DFT results

## monoclinic K2Si4O9 (potassium tetrasilicate) in C2/m
r2SCAN results
shear modulus of elasticity: 23 GPa
Young's modulus E: 55 GPa
expt.: K2Si4O9 (amorphous): shear modulus 19.35 GPa, Young's modulus 48 GPa

## orthorhombic BeSiP2 in Pna2_1
r2SCAN results
shear modulus of elasticity: 75 GPa
Young's modulus E: 180 GPa

## Li2In4AlAs3Se4 in Cmc21
r2SCAN+rVV10 results
shear modulus of elasticity: 20 GPa
Young's modulus E: 52 GPa

## cubic Sc3ZrON3 in Pm-3m
PBEsol results
shear modulus of elasticity: 167 GPa
Young's modulus E: 403 GPa

## MgTa3B8 in P6/mmm
r2SCAN results
shear modulus of elasticity: 227 GPa
Young's modulus E: 535 GPa

## In8SbAs7 in F-43m
r2SCAN+rVV10 results
shear modulus of elasticity: 27 GPa
Young's modulus E: 71 GPa

## rhombohedral Rb2BrCl5 in R-3m
r2SCAN+rVV10 results
shear modulus of elasticity: 8 GPa
Young's modulus E: 21 GPa

## hexagonal Fe3GeTe2 (FGT) in P6_3/mmc
r2SCAN results
shear modulus of elasticity: 17 GPa
Young's modulus E: 44 GPa

## Mg3BeS4 in Pmn21
r2SCAN results
shear modulus of elasticity: 27 GPa
Young's modulus E: 72 GPa

## epsilon1-copper germanide in Pmmn
r2SCAN results
shear modulus of elasticity: 52 GPa
Young's modulus E: 139 GPa

## orthorhombic LiAl2NbN4 in Pmn2_1
r2SCAN results
shear modulus of elasticity: 76 GPa
Young's modulus E: 194 GPa

## triclinic Ca2Se7O16 in P1
r2SCAN results
shear modulus of elasticity: 12 GPa
Young's modulus E: 30 GPa

## orthorhombic BaWO3F2 in Pbcm
r2SCAN results
shear modulus of elasticity: 19 GPa
Young's modulus E: 49 GPa

## LaMg7Al5 in Imm2
r2SCAN results
shear modulus of elasticity: 35 GPa
Young's modulus E: 86 GPa

## rhombohedral MgIn2N2 in R-3m
r2SCAN+rVV10 results
shear modulus of elasticity: 65 GPa
Young's modulus E: 164 GPa

## monoclinic MgWO4 (magnesium tungstate) in C2/m
r2SCAN+U results
shear modulus of elasticity: 49 GPa
Young's modulus E: 129 GPa

## Rb2Mo3O9(TeO3) in R3
r2SCAN results
shear modulus of elasticity: 14 GPa
Young's modulus E: 36 GPa

## hexagonal Li2Cu3Al in P6_3/mmc
r2SCAN results
shear modulus of elasticity: 32 GPa
Young's modulus E: 84 GPa

## monoclinic Ir2AlSb3Te2 in Pc
r2SCAN results
shear modulus of elasticity: 63 GPa
Young's modulus E: 156 GPa

## hexagonal Cu3Ag3Sn2 in P-6m2
r2SCAN results
shear modulus of elasticity: 33 GPa
Young's modulus E: 90 GPa

## trigonal Ta3Co2Ni4Zn3 in P-3m1
r2SCAN results
shear modulus of elasticity: 69 GPa
Young's modulus E: 187 GPa

## cubic Cu4AgSn in F-43m
r2SCAN results
shear modulus of elasticity: 34 GPa
Young's modulus E: 94 GPa

## rhombohedral AgBiS2 (silver bismuth sulfide) in R-3m
r2SCAN results
shear modulus of elasticity: 18 GPa
Young's modulus E: 50 GPa

## orthorhombic K2NaPO4 in Pnma
r2SCAN results
shear modulus of elasticity: 21 GPa
Young's modulus E: 54 GPa